First-principles data

Na2Au3 [Immm, orthorhombic], (100) surface, t_film = 7.1 Å by PBE => electronic density of states near the Fermi level (within about 0.2 eV) 0.375 states/eV per atom
InGaBP3 [P3m1, trigonal], (11-20) surface, t_film = 3.7 Å by PBE+D3 (remark: doubtful: it includes the strain energy of another functional's geometry) => surface energy per unit area 0.42 J/m²
SrCa3O4 [R-3m], (11-20) surface, 6.9 Å film by PBEsol => E_vac − E_VBM 3.60 eV
TaVC [P3m1, trigonal], (11-20) surface, t_film = 4.5 Å by PW91 => electron work function 3.75 eV
WSn2 [P6222, hexagonal] by HSEsol => theoretical minimum vertical band gap 0.796 eV
YRu2Si2 [I4/mmm, tetragonal], V_{Ru}^{×} defect, 25-atom simulation cell by PBEsol => electronic density of states near the Fermi level (within about 0.4 eV) 0.556 states/eV per atom
CoFe [Cmmm, orthorhombic], (010) surface, t_film = 4.0 Å by PBE => electron work function 4.85 eV
titanium monosilicide [Cmmm, orthorhombic], (010) surface, t_film = 12.4 Å by LDA (VWN) (remark: doubtful: it includes the strain energy of another functional's geometry) => surface energy per unit area 1.52 J/m²
AgCuNiSn [F-43m, cubic] by PBEsol => frequency of the lowest Γ-point optical mode (negative values denote imaginary frequencies) 135.3 cm-1
hcp silver, Ag_{i}^{×} defect, -0.75% biaxial (0001) strain, 36-atom supercell, elemental reference states by r²SCAN (remark: doubtful: it includes the strain energy of another functional's geometry) => defect formation energy 2.94 eV
manganese sulfide [R-3m, rhombohedral], Mn_{i}^{×} defect, 28-atom simulation cell by PBEsol => total spin magnetic moment of the cell 3 μB
ordered Sn0.5Ge2.5N4 [Pm, monoclinic] by RPBE (remark: doubtful: it includes the strain energy of another functional's geometry) => mixing enthalpy with respect to P63/m Sn3N4 and P63/m Ge3N4 33.67 meV per atom
GeSb2SeTe3 [R3m, rhombohedral], As_{Se} defect, -1.5% biaxial strain in the (0001) plane (indexed on the ordered cell), 1 in 4 by rVV10 => theoretical energy of the lowest unoccupied state relative to the highest occupied state 0.000 eV
ordered Si0.125Ge0.875 [R3, rhombohedral] by PET-OMAD-S (machine-learned potential) => formation energy from the elements 0.11 eV/atom
3R-WS2 [R3m] by PBEsol => theoretical minimum vertical band gap 1.918 eV; vs observed: smallest direct gap = 2.06 eV (3R, 77 K, A exciton transition energy, exciton binding not added)
Sn2SiGeO8 [Immm, orthorhombic] by rSCAN => average electron effective mass 0.27 m_e